{"formula": "ordered AlSi0.25Ge0.75P", "sg": "#8", "case": "(001) in-plane biaxial strain of +1%", "xc": "DFT (PBEsol)", "E(ε) − E(0) [meV/atom]": 2.238, "⟨σ∥⟩ (tension positive) [GPa]": 1.680}
{"formula": "Y2CS", "sg": "#160", "case": "(11-20) biaxial strain, ε∥ = -2.25%, ε⊥ = 0", "xc": "PET-OMAD-S (machine-learned potential)", "E(ε) − E(0) [meV/atom]": 16.01, "⟨σ∥⟩ (tension positive) [GPa]": -6.479}
{"formula": "HfSn2O6", "sg": "#162", "case": "uniaxially strained by +2.4% along [0001], zero transverse strain", "xc": "DFT (PBEsol)", "E(ε) − E(0) [meV/atom]": 4.951, "stress along the uniaxial loading direction (positive for tension) [GPa]": 5.409}
{"formula": "zinc-blende HgSe", "sg": "F-43m", "case": "+2% biaxial strain in the (110) plane", "xc": "r2SCAN meta-GGA", "E(ε) − E(0) [meV/atom]": 5.208, "⟨σ∥⟩ (tension positive) [GPa]": 1.436}
{"formula": "Sc2SSe2", "sg": "#71", "case": "(001) in-plane biaxial strain of -1.5%", "xc": "PET-OMat-S+D3(BJ) (machine-learned potential)", "E(ε) − E(0) [meV/atom]": 5.220, "⟨σ∥⟩ (tension positive) [GPa]": -2.549}
{"formula": "Cs2ScAlTe4", "sg": "#5", "case": "(001) in-plane biaxial strain of +2%", "xc": "DFT-LDA", "E(ε) − E(0) [meV/atom]": 2.542, "⟨σ∥⟩ (tension positive) [GPa]": 0.534}
{"formula": "TlScF6", "sg": "#148", "case": "+3.6% uniaxial deformation along [0001]", "xc": "TM", "E(ε) − E(0) [meV/atom]": 2.367, "stress along the uniaxial loading direction (positive for tension) [GPa]": 1.658}
{"formula": "CuBC4N4", "sg": "P-43m", "case": "-4.5% uniaxial strain along [001], other dimensions held", "xc": "r2SCAN+D4", "E(ε) − E(0) [meV/atom]": 7.741, "stress along the uniaxial loading direction (positive for tension) [GPa]": -3.618}
{"formula": "MgHg3SeTe3", "sg": "R3m", "case": "+1.6% biaxial strain in the (0001) plane", "xc": "SOGGA", "E(ε) − E(0) [meV/atom]": 3.626, "⟨σ∥⟩ (tension positive) [GPa]": 1.123}
{"formula": "BeZnS2", "sg": "#115", "case": "uniaxially strained by +3% along [001], zero transverse strain", "xc": "optB88-vdW", "E(ε) − E(0) [meV/atom]": 5.631, "stress along the uniaxial loading direction (positive for tension) [GPa]": 3.700}
{"formula": "Bi2O2Se", "sg": "I4/mmm", "case": "+1.5% shear strain between [001] and [110]", "xc": "AM05", "E(ε) − E(0) [meV/atom]": 0.228, "shear stress τ [GPa]": 0.266}
{"formula": "GaB4As3PSb", "sg": "#1", "case": "-1.6% uniaxial deformation along [100]", "xc": "r2SCAN meta-GGA", "E(ε) − E(0) [meV/atom]": 2.487, "stress along the uniaxial loading direction (positive for tension) [GPa]": -3.169}
{"formula": "AlB2N3", "sg": "P-4m2", "case": "+1.5% biaxial strain in the (001) plane, other dimensions held", "xc": "r2SCAN+D3(BJ)", "E(ε) − E(0) [meV/atom]": 6.913, "⟨σ∥⟩ (tension positive) [GPa]": 10.61}
{"formula": "MoSSe", "sg": "#8", "case": "(100) in-plane biaxial strain of +0.75%", "xc": "r2SCAN+D3(BJ)", "E(ε) − E(0) [meV/atom]": 1.688, "⟨σ∥⟩ (tension positive) [GPa]": 1.860}
{"formula": "ordered KSe0.5S0.5", "sg": "#186", "case": "(0001) biaxial strain, ε∥ = +4.5%, ε⊥ = 0", "xc": "DFT (PBEsol)", "E(ε) − E(0) [meV/atom]": 19.14, "⟨σ∥⟩ (tension positive) [GPa]": 1.966}
{"formula": "cubic strontium dichloride", "case": "(001) in-plane biaxial strain of -4.5%", "xc": "DFT (PBEsol)", "E(ε) − E(0) [meV/atom]": 31.92, "⟨σ∥⟩ (tension positive) [GPa]": -4.240}